Simulation summary

Calculations on V4W3Cr (space group P4/mmm) with SevenNet-l3i5 (machine-learned potential) yield a compression modulus of 253 GPa.

Calculations on Mg<sub>2</sub>Pb<sub>2</sub>SnS<sub>5</sub> (space group R-3m, No. 166) with MACE-MPA-0 (machine-learned potential) yield a compression modulus of 56 GPa.

With MACE-MPA-0 (machine-learned potential), we obtain for Mn4GaAl5 (space group C2/m) a compression modulus of 94 GPa.

With rVV10, we obtain for ordered AuBr<sub>0.5</sub>I<sub>0.5</sub> (space group P4<sub>2</sub>cm, No. 101) a compression modulus of 21 GPa.

With PET-OMat-S+D3(BJ) (machine-learned potential), we obtain for CsRbAgP (space group Ama2, No. 40) a compression modulus of 21 GPa.

Calculations on AgPS (space group Pnma) with GGA-PBEsol yield a compression modulus of 67 GPa.

Calculations on Ti<sub>2</sub>GeO<sub>6</sub> (space group C222, No. 21) with rigid-ion Morse (force field) yield a compression modulus of 98 GPa.

With rVV10, we obtain for HfTi<sub>2</sub>VSe<sub>8</sub> (space group P2/m, No. 10) a compression modulus of 39 GPa.

Calculations on Fe<sub>3</sub>Co<sub>3</sub>Pt<sub>2</sub>Ni<sub>2</sub> (space group P4mm, No. 99) with GGA-PBEsol yield a compression modulus of 234 GPa.

With SevenNet-l3i5 (machine-learned potential), we obtain for LaZnGe2 (space group Cmcm) a compression modulus of 73 GPa.

With GGA-PBEsol, we obtain for Rb<sub>2</sub>K<sub>2</sub>BeAs<sub>2</sub> (space group R-3m, No. 166) a compression modulus of 16 GPa.

Calculations on Ir<sub>6</sub>Rh<sub>6</sub>TiAl<sub>3</sub> (space group Fmm2, No. 42) with GGA-PBEsol yield a compression modulus of 278 GPa.

Calculations on MoCu3RuNi3 (space group Pmm2) with PET-OMat-S (machine-learned potential) yield a compression modulus of 186 GPa.

Calculations on NbVAu<sub>10</sub> (space group C2/m, No. 12) with MACE-MPA-0 (machine-learned potential) (remark: not the ground state) yield a compression modulus of 135 GPa.

With PET-OMat-S (machine-learned potential), we obtain for MoPd<sub>2</sub>Ge<sub>3</sub> (space group Pmc2<sub>1</sub>, No. 26) a compression modulus of 143 GPa.

With PET-MAD-S 1.6 (machine-learned potential), we obtain for Sc4SbTeSeS (space group P2/m) a compression modulus of 74 GPa.